Computed values

Q: What does r2SCAN on r2SCAN+rVV10 geometries give for a surface In atom (bonded to 4 O, and to I of the adsorbate; 0.7 Å below the adsorbate-free surface's top heavy atom) beside reacted SiH2I2 (split into SiH2 (on O), I (on Zn) and I (on In)) on OH-terminated amorphous InGaZnO4 (6.9 OH nm⁻²) (coverage 0.86 per nm²) (remark: one small patch, and a learned potential made the glass; the surface is metastable, as it has a lower form; other products may be lower)?
A: The Bader charge of In (ground state) is 1.78 e and the Bader charge of In (with the core hole, counting its charge) is 2.14 e.

Q: What does r2SCAN-D4/SMD//B3LYP-D4 with no outer waters give for the aqueous conversion of [Pb(C3H4N2)(H2O)3]²⁺ (distorted seesaw, singlet, ligand bound by 1 ring N, protonated at ring N) to [Pb(C3H4N2)(H2O)2]²⁺ (trigonal pyramidal, singlet, ligand bound by 1 ring N, protonated at ring N) (balanced by liquid water; ligand, in any protonation state: imidazole) (remark: not checked against measurements)?
A: The standard Gibbs energy change at 25 °C is 7.0 kJ/mol.

Q: What does HISS give for Al_Ga with added H near the a-SiO2/a-InGaZnO4 interface (2.6 Å into the amorphous InGaZnO4 from interface 1) (remark: one site in one model; not checked against measurements)?
A: The binding energy (positive if bound) relative to a free H atom (Fermi level at the VBM of amorphous InGaZnO4) is 6.17 eV, the binding energy (positive if bound) relative to a free H atom (Fermi level at mid-gap of amorphous InGaZnO4) is 4.39 eV and the binding energy (positive if bound) relative to a free H atom (Fermi level at the CBM of amorphous InGaZnO4) is 2.62 eV.

Task: estimate the CCSD(T)//ωB97X-D3(BJ) result for the gas-phase oxidative addition IrCl3 + NH3 → IrH(NH2)Cl3 (remark: the same calculation in ωB97M-V missed its lab check on transition metals' reaction enthalpies; a ground state's spin is unsure; strong spin-orbit coupling is left out).
Answer: reaction enthalpy at 298 K -64.7 kJ/mol

Task: estimate the r2SCAN-D4//ωB97X-D3(BJ) result for gaseous Ir(NMe2) (name: (dimethylamido)iridium) (remark: not checked against measurements).
Answer: vertical ionization energy 7.39 eV, vertical electron affinity 0.79 eV, adiabatic electron affinity 0.89 eV and anion vertical detachment energy 1.04 eV

Q: What does scalar-relativistic Hartree-Fock give for a pair of neutral Be and Ge atoms in vacuum (lowest electronic state found, relative to the separate atoms) (remark: not checked against measurements)?
A: The interaction energy (1.4 Å apart) is 6.733 eV, the interaction energy (1.5 Å apart) is 4.140 eV, the interaction energy (1.6 Å apart) is 2.343 eV, the interaction energy (1.8 Å apart) is 0.345 eV and the interaction energy (2 Å apart) is -0.664 eV.

Task: estimate the rev-vdW-DF2//r2SCAN+rVV10 result for the reaction O-H* + Ru(chd)(CO)3 → O-Ru(CO)3(chd·H)* (Ru(chd)(CO)3 = tricarbonyl(1,3-cyclohexadiene)ruthenium) at a full inhibitor layer of bis(dimethylamino)dimethylsilane (bound by SiMe2(NMe2)2 + H* → SiC4H12N* + C2H7N; 2.1 per nm²), less one molecule per cell, on amorphous SiO2 with 4.1 OH per nm² (1.45 nm² cell) (remark: not checked against measurements; one patch of a glass that a learned potential made; the reference layer relaxed to a lower form; the slab has a lower form).
Answer: reaction energy (from the separated reactants to the adsorbed products) 0.05 eV

Task: estimate the DFT-PBEsol result for the band of the symmetric B-H stretch of BH2 bonded to two Si (one mode per cell) at the reacting site after the step BH3(g) + H* → BH2* + H2(g) (at a surface Si atom) on H/Si(001)-(2×1) (2.4 nm² cell) (remark: the product may have lower forms).
Answer: harmonic wavenumber 2419 cm-1

Task: estimate the DFT (r2SCAN) result for θ-CuAl2 (112)[1-10] STGB containing P substituted for Cu (1.21 solute atoms per nm²) (remark: not checked against measurements; may include another fault beside the boundary; a lower structure may exist).
Answer: segregation energy from the same sort of site in bulk CuAl2 (negative if bound) (most stable site) -0.15 eV

Task: estimate the rev-vdW-DF2 result for CHCC adsorbed on the Si-terminated NiSi2(111) surface.
Answer: shortest bond from adsorbate C to surface Si 1.88 Å, shortest bond from adsorbate C to surface Ni 2.10 Å, longest C-C bond length within the adsorbate 1.34 Å and C-H bond length within the adsorbate 1.09 Å

Task: estimate the ωB97M-V//ωB97X-D3(BJ) result for the gas-phase dissociative electron attachment e⁻ + Co(CO)2(NO)(CNMe) → Co(CO)2(CNMe)⁻ + NO (CNMe: methyl isocyanide) (remark: not checked against measurements; the double hybrid and the other functionals disagree; spin-contaminated).
Answer: thermochemical threshold energy at 0 K 0.79 eV

Task: estimate the HSE06 on r2SCAN geometries result for an O atom (bonded to 4 In; 3.27 Å from the defect) at interstitial H (charge +1; as a hydroxyl; nearest metals Ga at 2.3 Å, In at 2.6 Å, In at 2.8 Å, In at 3.0 Å and In at 3.0 Å) in a-InGaO (In:Ga = 3:1) (remark: such values missed their lab check; a learned potential made the glass).
Answer: quadrupole coupling C_Q of ¹⁷O 0.62 MHz

Q: What does r2SCAN ΔSCF on r2SCAN+rVV10 geometries give for a C atom (bonded to 3 H and Ga; one of 3 alike) of intact adsorbed GaMe3 on bare MgO(100) (coverage 0.71 per nm²) (remark: not checked against measurements)?
A: The core-level C 1s binding-energy shift (relative to C bonded to 3 H and Ga in gaseous GaMe3) is -1.49 eV, the initial-state part of the C 1s shift (relative to C bonded to 3 H and Ga in gaseous GaMe3) is -0.45 eV and the final-state (screening) part of the C 1s shift (relative to C bonded to 3 H and Ga in gaseous GaMe3) is -1.04 eV.

Q: What does ωB97M-V//ωB97X-D3(BJ) give for the gas-phase reaction TeBr(NH2)⁻ → TeBr⁻ + NH2 (remark: not checked against measurements)?
A: The dissociation energy at 0 K is 1.53 eV.

Task: estimate the RPBE result for an individual Ru ad-atom on Ru(0001) whose topmost layer has one in four atoms replaced by Si (remark: not checked against measurements; the added element's arrangement is assumed).
Answer: hopping diffusion barrier in the easiest direction 0.962 eV and barrier for exchange with a surface atom 1.008 eV

Task: estimate the optB86b-vdW on r2SCAN geometries result for a Co dopant on a Mo site (Co_Mo) in Mo2C (Pbcn) (rich limits set by the pure elements or spontaneous vacancies, ignoring other compounds) (remark: not checked against measurements).
Answer: solution energy (Mo-rich, Co from bulk Co) 1.11 eV and solution energy (C-rich, Co from bulk Co) 0.83 eV

Q: What does DFT (r2SCAN) give for H on O's site in ZrSiO4 (I41/amd) (remark: this charge state isn't settled)?
A: The Bader charge of the H atom (defect charge -2) is -0.55 e and the Bader charge of the H atom (defect charge -3) is -0.60 e.

Task: estimate the HSE06 at r2SCAN's lattice result for a pair made of a C dopant on an O site and a Ti dopant on a Zr site (C_O–Ti_Zr) in m-ZrO2 (charge +2, at a 3-fold site of O, C1 symmetry).
Answer: mean distance from C to 2 O neighbours (for the defect's C) 1.453 Å

Q: What does r2SCAN+rVV10 + spin-orbit coupling give for a single fluorine atom adsorbed on a suspended GaTe monolayer (remark: the same atoms are lower as another defect; such values missed their lab check)?
A: The transition level above valence band (+1/0) is 0.68 eV, the transition level below conduction band (+1/0) is 1.03 eV, the transition level relative to the vacuum level (+1/0) is -4.73 eV, the transition level above valence band (0/-1) is 0.80 eV, the transition level below conduction band (0/-1) is 0.91 eV and the transition level relative to the vacuum level (0/-1) is -4.61 eV.

Q: What does PBE0-D3(BJ) on r2SCAN+rVV10 geometries give for one Ar atom in amorphous Al2SiO5 (at one cell's lowest site, centred 2.56 Å from the nearest atom of the undisturbed glass, closest contact Ar to O 2.73 Å) (remark: not checked against measurements; a learned potential made the glass)?
A: The solution energy (from the free gas, negative if bound) is 0.20 eV.

Task: estimate the r2SCAN on r2SCAN+rVV10 geometries result for the reaction Al-N + H2O → Al-OH + H-N of one molecule with one Al-N bond in Al3O3N in the amorphous state (at one 1.87 Å bond picked for a low transition state, with the attacked Al bonded to 2 O and 2 N, and the leaving N to 4 Al at angles of 82°, 110° and 156° to the bond) (remark: barely checked against measurements; a learned potential made the glass; other bonds change too; probably about 0.2 eV too low, to judge by coupled cluster on molecules; the search is unsure in glasses with a metal).
Answer: activation barrier (from the molecule's lowest state beside the bond) 0.47 eV

Task: estimate the transition-state theory on HSE06-D3(BJ)//r2SCAN+rVV10 with a CCSD(T) cluster correction result for the reaction SnCl2(g) + H* → SnHCl2* (insertion in a surface bond) at a surface Ge atom next to Si on Si(001)-(2×1):H (2.36 nm² cell) (remark: not checked against measurements).
Answer: log10 of the rate of crossing the barrier in s⁻¹ (from the gas at 1 Torr, per free site, 400 °C) -5.2, log10 of the rate of crossing the barrier in s⁻¹ (from the gas at 1 Torr, per free site, 600 °C) -3.6, log10 of the rate of crossing the barrier in s⁻¹ (from the gas at 1 Torr, per free site, 800 °C) -2.6, log10 of the rate of crossing the barrier in s⁻¹ (from the gas at 1 Torr, per free site, 1000 °C) -1.8, log10 of the rate constant of crossing the barrier in s⁻¹ (from the adsorbed state, 400 °C) 1.3 and log10 of the rate constant of crossing the barrier in s⁻¹ (from the adsorbed state, 600 °C) 3.9

Q: What does transition-state theory with Eckart tunneling on PBE0-D3(BJ)//ωB97X-D3(BJ) give for the vapor-phase conversion of Ti(CH3)Cl3 and AlH3 into TiHCl3 and AlH2(CH3) by exchange of ligands (remark: not checked against measurements; a lower saddle may exist; overstated, as the saddle lies below the reactants)?
A: The log10 of the rate constant in cm³ molecule⁻¹ s⁻¹ (100 °C, high-pressure limit) is -13.2, the log10 of the rate constant in cm³ molecule⁻¹ s⁻¹ (200 °C, high-pressure limit) is -13.3, the log10 of the rate constant in cm³ molecule⁻¹ s⁻¹ (300 °C, high-pressure limit) is -13.3 and the log10 of the rate constant in cm³ molecule⁻¹ s⁻¹ (400 °C, high-pressure limit) is -13.3.

Task: estimate the hybrid DFT (HSE06) result for Ca-substituted wurtzite ZnO (25% cation-site substitution) (stress-free, one quasi-random Zn36Ca12O48 cell) (remark: not checked against measurements).
Answer: static permittivity perpendicular to c (at fixed strain) 8.02 and static permittivity along c (at fixed strain) 9.86

Task: estimate the detailed balance with unit sticking on r2SCAN+rVV10//rev-vdW-DF2 result for HI adsorbed on Si-terminated t-MoSi2(112) (remark: the same calculation in rev-vdW-DF2 missed its lab check on binding energies; some starts fell apart, so it may be short-lived).
Answer: log10 of the desorption rate constant in s⁻¹ (200 °C) 11.4, log10 of the desorption rate constant in s⁻¹ (300 °C) 11.9 and log10 of the desorption rate constant in s⁻¹ (400 °C) 12.2

Task: estimate the RPBE on r2SCAN geometries result for vacancy-mediated W diffusion in NiAl (Pm-3m) (on Al's site, paired with a vacancy of Al) (remark: not checked against measurements; activation energies built on it missed their lab check).
Answer: migration barrier (in all three dimensions) 2.44 eV and top of the highest hop in which the guest moves (above the lowest guest-vacancy pair) 2.44 eV

Q: What does optB88-vdW//r2SCAN+rVV10 give for the reaction O-[C4H12NSi]* + Hf(OtBu)4 → O-Hf(OtBu)3* + [C4H12NSi]OtBu (Hf(OtBu)4 = tetrakis(tert-butoxo)hafnium) at a full inhibitor layer of bis(dimethylamino)dimethylsilane (bound by SiMe2(NMe2)2 + H* → SiC4H12N* + C2H7N; 1.7 per nm²), less one molecule per cell, on amorphous HfO2 surface with an OH density of 6.7 nm⁻² (1.19 nm² cell) (remark: not checked against measurements; one patch of a glass that a learned potential made)?
A: The reaction energy (from the separated reactants to the adsorbed products) is -0.96 eV and the reaction energy (from the separated reactants to the separated products) is -0.08 eV.

Task: estimate the r2SCAN-D4/SMD//B3LYP-D4 result for HF-induced Si–C bond scission in Si(OH)2F–CH3 (low-k OSG cluster model) in water (3 further explicit waters, etchant at 1 mol/L, associative path) (remark: this method missed its lab check).
Answer: Gibbs energy barrier at 25 °C (largest rise from the reactants or any minimum reached first) 133.6 kJ/mol and log10 of the Eyring rate per bond in s⁻¹ (25 °C, 1 mol/L of etchant) -10.6

Q: What does DFT (LDA) give for wurtzite ZnO with Cd on 25% of the cation sites ((0001) film at -2% biaxial strain, one quasi-random Zn36Cd12O48 cell, single domain) (remark: not checked against measurements; the gap is narrow, which makes responses unsure)?
A: The piezoelectric constant e33 is 1.20 C/m², the piezoelectric constant e31 is -0.85 C/m², the piezoelectric constant e15 is -0.65 C/m² and the piezoelectric constant e31,f of a clamped film is -1.49 C/m².

Task: estimate the ωB97M-V//ωB97X-D3(BJ) result for gaseous Zr(OH)4 (name: tetrahydroxozirconium).
Answer: change in the cation's energy on relaxing from the neutral's geometry -0.82 eV

Q: What does rev-vdW-DF2 give for the bond-breaking step HCO* → CH* + O* on oxygen-precovered iridium (111), 7.8 O nm⁻² (1.03 nm² cell) (remark: this method missed its lab check on clean surfaces' barriers)?
A: The activation barrier from the adsorbed reactant is 1.85 eV, the reverse activation barrier from the separately adsorbed products is 0.99 eV and the energy of the transition state less that on the clean surface, both relative to the gas is 1.29 eV.

Task: estimate the optB88-vdW//rev-vdW-DF2 result for CH3CHO adsorbed on the Al-terminated RuAl(100) surface (remark: the same calculation in rev-vdW-DF2 missed its lab check).
Answer: adsorption energy (negative if bound) -1.81 eV and formation energy (against CH4(g), H2O(g) and H2(g)) 0.68 eV